First-principles data

Calculations on the replacement of H2O in [YF3(H2O)4] by F⁻ to form [YF4(H2O)3]⁻ in aqueous solution with PBE0-D3(BJ)/SMD//B3LYP-D4 with no outer waters (remark: the same calculation in ωB97M-V/SMD missed its lab check; the method's mean absolute error on like measurements is 8.8 log units) yield a common logarithm of the equilibrium binding constant at 25 °C of 11.3. With r2SCAN-D4/SMD//B3LYP-D4 with 12 explicit outer waters, we obtain for PbF(H2O)3+ + F- = PbF2(H2O) + 2 H2O (aqueous) (remark: the same calculation in ωB97M-V/SMD missed its lab check; the method's mean absolute error on like measurements is 1.9 log units) a common logarithm of the equilibrium binding constant at 25 °C of 0.2. Calculations on the aqueous-phase ligand substitution step [Ni(H2O)6]²⁺ + C2H3N3 ⇄ [Ni(C2H3N3)(H2O)5]²⁺ + H2O (ligand, in any protonation state: 1,2,4-triazole) with ωB97M-V/SMD//B3LYP-D4 with 12 explicit outer waters (remark: this method missed its lab check; the method's mean absolute error on like measurements is 1.8 log units) yield a common logarithm of the equilibrium binding constant at 25 °C of 4.0 and a standard reaction Gibbs energy at 25 °C of -22.8 kJ mol⁻¹. Calculations on [In(H2O)6]³⁺ + C3H3N2⁻ ⇌ [In(C3H4N2)(OH)(H2O)4]²⁺ + H2O in water (ligand, in any protonation state: pyrazole) with PBE0-D3(BJ)/SMD//B3LYP-D4 with no outer waters (remark: the same calculation in ωB97M-V/SMD missed its lab check; the method's mean absolute error on like measurements is 8.8 log units) yield a common logarithm of the equilibrium binding constant at 25 °C of 25.0. Calculations on the solution-phase equilibrium HO2⁻ + [La(HO2)(H2O)7]²⁺ ⇌ [La(HO2)2(H2O)5]⁺ + 2 H2O (solvent: water) (ligand, in any protonation state: peroxide) with r2SCAN-D4/SMD//B3LYP-D4 with 12 explicit outer waters (remark: the same calculation in ωB97M-V/SMD missed its lab check; the method's mean absolute error on like measurements is 1.9 log units) yield a common logarithm of the equilibrium binding constant at 25 °C of 1.6. With ωB97M-V/SMD//B3LYP-D4 with 12 explicit outer waters, we obtain for the aqueous equilibrium [In(SO4)(H2O)5]⁺ + SO4²⁻ ⇌ [In(SO4)2(H2O)4]⁻ + H2O (ligand, in any protonation state: sulfate) (remark: this method missed its lab check; the method's mean absolute error on like measurements is 1.8 log units) a common logarithm of the equilibrium binding constant at 25 °C of 0.5 and a standard reaction Gibbs energy at 25 °C of -2.8 kJ mol⁻¹. Calculations on the aqueous equilibrium [Ru(H2O)6]³⁺ + I⁻ ⇌ [RuI(H2O)5]²⁺ + H2O with r2SCAN-D4/SMD//B3LYP-D4 with no outer waters (remark: the same calculation in ωB97M-V/SMD missed its lab check; the method's mean absolute error on like measurements is 8.8 log units) yield a common logarithm of the equilibrium binding constant at 25 °C of 11.4. Calculations on [Ru(H2O)6]^3+ + C4H5NO4^2- = [Ru(C4H5NO4)(H2O)3]^+ + 3 H2O (aqueous) (ligand, in any protonation state: iminodiacetate) with r2SCAN-D4/SMD//B3LYP-D4 with no outer waters (remark: the same calculation in ωB97M-V/SMD missed its lab check; the method's mean absolute error on like measurements is 8.8 log units) yield a common logarithm of the equilibrium binding constant at 25 °C of 45.5. With r2SCAN-D4/SMD//B3LYP-D4 with no outer waters, we obtain for the aqueous equilibrium [Y(H2O)8]³⁺ + HPO4²⁻ ⇌ [Y(HPO4)(H2O)8]⁺ (ligand, in any protonation state: phosphate) (remark: the same calculation in ωB97M-V/SMD missed its lab check; the method's mean absolute error on like measurements is 8.8 log units) a common logarithm of the equilibrium binding constant at 25 °C of 14.3. Calculations on the displacement of 2 H2O from [Fe(H2O)6]²⁺(aq) by C2H7NO(aq) to form [Fe(C2H7NO)(H2O)4]²⁺(aq) (ligand, in any protonation state: ethanolamine) with ωB97M-V/C-PCM//B3LYP-D4 with no outer waters (remark: the same calculation in ωB97M-V/SMD missed its lab check) yield a common logarithm of the equilibrium binding constant at 25 °C of 6.9. With PBE0-D3(BJ)/SMD//B3LYP-D4 with 12 explicit outer waters, we obtain for the anation of aqueous [Ni(H2O)6]²⁺ by F⁻ yielding [NiF(H2O)5]⁺ + H2O (remark: the same calculation in ωB97M-V/SMD missed its lab check; the method's mean absolute error on like measurements is 2.2 log units) a common logarithm of the equilibrium binding constant at 25 °C of 3.5. With ωB97M-V/C-PCM//B3LYP-D4 with no outer waters, we obtain for the aqueous equilibrium [Co(H2O)6]²⁺ + NH2OH ⇌ [Co(NH2OH)(H2O)5]²⁺ + H2O (ligand, in any protonation state: hydroxylamine) (remark: the same calculation in ωB97M-V/SMD missed its lab check) a common logarithm of the equilibrium binding constant at 25 °C of 1.0. With ωB97M-V/SMD//B3LYP-D4 with no outer waters, we obtain for the aqueous equilibrium [Ga(H2O)6]³⁺ + C3H2O4²⁻ ⇌ [Ga(C3H2O4)(H2O)4]⁺ + 2 H2O (ligand, in any protonation state: malonate) (remark: this method missed its lab check; the method's mean absolute error on like measurements is 8.1 log units) a common logarithm of the equilibrium binding constant at 25 °C of 24.9 and a standard reaction Gibbs energy at 25 °C of -142.3 kJ mol⁻¹. With ωB97M-V/SMD//B3LYP-D4 with no outer waters, we obtain for the ligand exchange [Au(H2O)2]⁺ + C2H7NO → [Au(C2H7NO)(H2O)]⁺ + H2O in water (ligand, in any protonation state: ethanolamine) (remark: this method missed its lab check; the method's mean absolute error on like measurements is 8.1 log units) a common logarithm of the equilibrium binding constant at 25 °C of 13.7 and a standard reaction Gibbs energy at 25 °C of -78.2 kJ mol⁻¹. Calculations on the solution-phase equilibrium C3H5O3⁻ + [Zn(H2O)6]²⁺ ⇌ [Zn(C3H5O3)(H2O)5]⁺ + H2O (solvent: water) (ligand, in any protonation state: L-lactate) with r2SCAN-D4/SMD//B3LYP-D4 with no outer waters (remark: the same calculation in ωB97M-V/SMD missed its lab check; the method's mean absolute error on like measurements is 8.8 log units) yield a common logarithm of the equilibrium binding constant at 25 °C of 5.6. Calculations on the aqueous-phase ligand substitution step [Mn(NH3)5(H2O)]²⁺ + NH3 ⇄ [Mn(NH3)6]²⁺ + H2O with ωB97M-V/SMD//B3LYP-D4 with no outer waters (remark: this method missed its lab check; the method's mean absolute error on like measurements is 8.1 log units) yield a common logarithm of the equilibrium binding constant at 25 °C of 1.0 and a standard reaction Gibbs energy at 25 °C of -5.9 kJ mol⁻¹. With ωB97M-V/SMD//B3LYP-D4 with 12 explicit outer waters, we obtain for the solution-phase equilibrium C3H3N2⁻ + [Pt(H2O)4]²⁺ ⇌ [Pt(C3H4N2)(OH)(H2O)2]⁺ + H2O (solvent: water) (ligand, in any protonation state: pyrazole) (remark: this method missed its lab check; the method's mean absolute error on like measurements is 1.8 log units) a common logarithm of the equilibrium binding constant at 25 °C of 20.5 and a standard reaction Gibbs energy at 25 °C of -117.0 kJ mol⁻¹. Calculations on the aqueous equilibrium [Cu(C2O4)(H2O)4] + C2O4²⁻ ⇌ [Cu(C2O4)2(H2O)]²⁻ + 3 H2O (ligand, in any protonation state: oxalate) with PBE0-D3(BJ)/SMD//B3LYP-D4 with 12 explicit outer waters (remark: the same calculation in ωB97M-V/SMD missed its lab check; the method's mean absolute error on like measurements is 2.2 log units) yield a common logarithm of the equilibrium binding constant at 25 °C of 5.8. Calculations on [Au(H2O)4]³⁺ + C5H7O2⁻ ⇌ [Au(C5H7O2)(H2O)3]²⁺ + H2O in water (ligand, in any protonation state: acetylacetonate) with PBE0-D3(BJ)/SMD//B3LYP-D4 with 12 explicit outer waters (remark: the same calculation in ωB97M-V/SMD missed its lab check; the method's mean absolute error on like measurements is 2.2 log units) yield a common logarithm of the equilibrium binding constant at 25 °C of 22.6. With PBE0-D3(BJ)/SMD//B3LYP-D4 with no outer waters, we obtain for the formation of dissolved [Ba(HPO4)(H2O)8] from [Ba(H2O)9]²⁺ and HPO4²⁻ in water with release of H2O (ligand, in any protonation state: phosphate) (remark: the same calculation in ωB97M-V/SMD missed its lab check; the method's mean absolute error on like measurements is 8.8 log units) a common logarithm of the equilibrium binding constant at 25 °C of 7.7. With LC-ωPBE-D3(BJ)/SMD//B3LYP-D4 with no outer waters, we obtain for [Fe(C3H4N2)(H2O)5]^3+ + C3H4N2 <=> [Fe(C3H4N2)2(H2O)4]^3+ + H2O (aqueous) (ligand, in any protonation state: imidazole) (remark: the same calculation in ωB97M-V/SMD missed its lab check; the method's mean absolute error on like measurements is 8.8 log units) a common logarithm of the equilibrium binding constant at 25 °C of 7.3. Calculations on the aqueous-phase ligand exchange [Cu(H2O)4]⁺ + C6H12NO4⁻ → [Cu(C6H12NO4)(H2O)] + 3 H2O (ligand, in any protonation state: bicinate) with ωB97M-V/C-PCM//B3LYP-D4 with no outer waters (remark: the same calculation in ωB97M-V/SMD missed its lab check) yield a common logarithm of the equilibrium binding constant at 25 °C of 11.1. Calculations on the aqueous-phase ligand substitution step [Pt(H2O)4]²⁺ + C2H3N3 ⇄ [Pt(C2H3N3)(H2O)3]²⁺ + H2O (ligand, in any protonation state: 1,2,4-triazole) with ωB97M-V/SMD//B3LYP-D4 with 12 explicit outer waters plus a DLPNO-CCSD(T) correction found without them (remark: the same calculation in ωB97M-V/SMD missed its lab check; the method's mean absolute error on like measurements is 2.3 log units) yield a common logarithm of the equilibrium binding constant at 25 °C of 11.6. With PBE0-D3(BJ)/SMD//B3LYP-D4 with no outer waters, we obtain for [La(H2O)9]³⁺(aq) + NH2OH(aq) ⇌ [La(NH2OH)(H2O)7]³⁺(aq) + 2 H2O (ligand, in any protonation state: hydroxylamine) (remark: the same calculation in ωB97M-V/SMD missed its lab check; the method's mean absolute error on like measurements is 8.8 log units) a common logarithm of the equilibrium binding constant at 25 °C of -0.1. With r2SCAN-D4/SMD//B3LYP-D4 with no outer waters, we obtain for aqueous complex formation ([Mn(H2O)6]^2+ + C4H4O6^2- = [Mn(C4H4O6)(H2O)3] + 3 H2O) (ligand, in any protonation state: L-tartrate) (remark: the same calculation in ωB97M-V/SMD missed its lab check; the method's mean absolute error on like measurements is 8.8 log units) a common logarithm of the equilibrium binding constant at 25 °C of 9.7. Calculations on [Au(H2O)4]^3+ + C2O4^2- = [Au(C2O4)(H2O)2]^+ + 2 H2O (aqueous) (ligand, in any protonation state: oxalate) with ωB97M-V/SMD//B3LYP-D4 with 12 explicit outer waters plus a DLPNO-CCSD(T) correction found without them (remark: the same calculation in ωB97M-V/SMD missed its lab check; the method's mean absolute error on like measurements is 2.3 log units) yield a common logarithm of the equilibrium binding constant at 25 °C of 19.9. With LC-ωPBE-D3(BJ)/SMD//B3LYP-D4 with no outer waters, we obtain for the aqueous-phase ligand exchange [Ag(H2O)5]⁺ + CH2N5⁻ → [Ag(CH2N5)(H2O)] + 4 H2O (ligand, in any protonation state: 5-aminotetrazolate) (remark: the same calculation in ωB97M-V/SMD missed its lab check; the method's mean absolute error on like measurements is 8.8 log units; a structure keeps a stray imaginary mode) a common logarithm of the equilibrium binding constant at 25 °C of 11.4. With ωB97M-V/SMD//B3LYP-D4 with 12 explicit outer waters plus a DLPNO-CCSD(T) correction found without them, we obtain for aqueous complex formation ([Zn(H2O)6]^2+ + C2H2O2S^2- = [Zn(C2H2O2S)(H2O)4] + 2 H2O) (ligand, in any protonation state: thioglycolate) (remark: the same calculation in ωB97M-V/SMD missed its lab check; the method's mean absolute error on like measurements is 2.3 log units) a common logarithm of the equilibrium binding constant at 25 °C of 11.0. With DLPNO-CCSD(T)/CBS//B3LYP-D4 plus ωB97M-V/SMD solvation with no outer waters, we obtain for the replacement of H2O in [BF3(H2O)] by F⁻ to form [BF4]⁻ in aqueous solution (remark: the same calculation in ωB97M-V/SMD missed its lab check; the method's mean absolute error on like measurements is 9.5 log units) a common logarithm of the equilibrium binding constant at 25 °C of 26.0. Calculations on [La(H2O)9]^3+ + C2O4^2- = [La(C2O4)(H2O)6]^+ + 3 H2O (aqueous) (ligand, in any protonation state: oxalate) with ωB97M-V/SMD//B3LYP-D4 with 12 explicit outer waters (remark: this method missed its lab check; the method's mean absolute error on like measurements is 1.8 log units) yield a common logarithm of the equilibrium binding constant at 25 °C of 6.4 and a standard reaction Gibbs energy at 25 °C of -36.6 kJ mol⁻¹.